Computed values

With HSE06, we obtain for Mg₂PdAu₃Zn₁₀ (Cm) (remark: doubtful) an energy of mixing from MgPd2Zn5 and MgAu2Zn5 in the Immm structure of 3.584 meV/atom.

With r2SCAN+SOC, we obtain for MgPdAuZn5 (C2/m) (remark: doubtful: it includes the strain energy of another functional's geometry) an energy of mixing from MgPd2Zn5 and MgAu2Zn5 in the Immm structure of 6.463 meV/atom.